When the gas-phase reaction Al(CH3)2Cl → Al(CH2)Cl + CH4 is calculated with PBE0-D3(BJ), the absolute value of the TS imaginary frequency is 1251 cm-1, the C-H separation at the saddle point for the dissociating bond is 1.677 angstrom, the Al-C separation at the saddle point for the dissociating bond is 2.173 angstrom and the r(C···H) of the newly forming bond in the transition structure is 1.335 angstrom.

We ran PBE0-D3(BJ) on the gas-phase reaction SiH3(SMe) → SiH2 + MeSH and found that its magnitude of the imaginary frequency at the transition state is 805 cm-1, its interatomic distance between silicon and hydrogen in the transition state, for the bond that breaks is 1.683 angstrom, its interatomic distance between silicon and sulfur in the transition state, for the bond that breaks is 2.418 angstrom and its R_TS(S-H) for bond formation is 1.561 angstrom.

We ran PBE0-D3(BJ) on the gas-phase reaction Sc(iBu)3 → ScH(iBu)2 + Me2C=CH2 and found that its magnitude of the imaginary frequency at the transition state is 403 cm-1, its interatomic distance between carbon and hydrogen in the transition state, for the bond that breaks is 1.951 angstrom, its interatomic distance between scandium and carbon in the transition state, for the bond that breaks is 2.389 angstrom and its R_TS(Sc-H) for bond formation is 1.879 angstrom.

When the gas-phase reaction Si(OMe)3(OiPr) → Si(OH)(OMe)3 + propene is calculated with PBE0-D3(BJ), the magnitude of the imaginary frequency at the transition state is 1553 cm-1, the interatomic distance between carbon and hydrogen in the transition state, for the bond that breaks is 1.268 angstrom, the interatomic distance between oxygen and carbon in the transition state, for the bond that breaks is 2.120 angstrom and the R_TS(O-H) for bond formation is 1.421 angstrom.

We ran PBE0-D3(BJ) on the gas-phase reaction RhCp(CO)2 + H2 → RhH(CO)2 + CpH and found that its magnitude of the imaginary frequency at the transition state is 1138 cm-1, its breaking H-H bond length in the transition state is 1.107 angstrom, its interatomic distance between rhodium and carbon in the transition state, for the bond that breaks is 2.859 angstrom, its R_TS(C-H) for bond formation is 1.425 angstrom and its R_TS(Rh-H) for bond formation is 1.668 angstrom.

We ran PBE0-D3(BJ) on the gas-phase reaction cyclo[C(CH2CH3)(SiH3)CHCHCHCH] → cyclo[C(CHCH3)CHCHCHCH] + SiH4 and found that its absolute value of the TS imaginary frequency is 813 cm-1, its C-H separation at the saddle point for the dissociating bond is 1.359 angstrom, its Si-C separation at the saddle point for the dissociating bond is 2.498 angstrom and its r(Si···H) of the newly forming bond in the transition structure is 1.62 angstrom.

We ran ωB97M-V on the gas-phase reaction GaH2(tBu) → GaH + isobutane and found that its magnitude of the imaginary frequency at the transition state is 874 cm-1, its interatomic distance between gallium and hydrogen in the transition state, for the bond that breaks is 1.537 angstrom, its interatomic distance between gallium and carbon in the transition state, for the bond that breaks is 2.374 angstrom and its R_TS(C-H) for bond formation is 1.947 angstrom.

When the gas-phase reaction Si(OMe)3(StBu) → Si(OMe)3(SH) + Me2C=CH2 is calculated with PBE0-D3(BJ), the magnitude of the imaginary frequency at the transition state is 800 cm-1, the interatomic distance between carbon and hydrogen in the transition state, for the bond that breaks is 1.183 angstrom, the interatomic distance between sulfur and carbon in the transition state, for the bond that breaks is 2.983 angstrom and the R_TS(S-H) for bond formation is 2.055 angstrom.